Computed values

compound	space group	case	method	remark	result	experiment
Cd4 Mg1 Te5	#160	-	r2SCAN	-	hole conductivity effective mass (directional harmonic mean) 0.272 m₀	-
Ba1 Ge2 Ir1 Pt1	#119	-	PBEsol	-	ΔH_f -0.7 eV atom⁻¹	-
hexagonal molybdenum phosphide	-	-	PBEsol	-	ΔH_f -0.8 eV atom⁻¹	-
Bi1 Ti2	#139	-	HSE06	without LO-TO splitting	highest optical phonon frequency at Γ 283 cm-1	-
zinc-blende boron nitride	-	+3.6% strain along [001], no Poisson relaxation	HSE06	-	calculated band gap 5.4 eV	unstrained BN (cubic, F-43m): band gap = 6.5 eV
AgAlS2	P63/mmc	-	DSH	-	calculated minimum direct band gap 3.175 eV	AgAlS2 (chalcopyrite, I-42d): band gap = 3.13 eV
Cd2 In2 S8 Zn3	#22	under biaxial strain of -3.6% in the (001) plane, other dimensions fixed	HSE06	-	lowest ω_opt(Γ) (< 0 if imaginary) 37.15 cm-1	-
Co1 Ir1 Nb10	#12	-	HSE06	doubtful: the cell and its end members may not have kept one structure	ΔH_mix relative to Nb5Ir (Cmmm) and Nb5Co (Cmmm) -1.024 meV per atom	-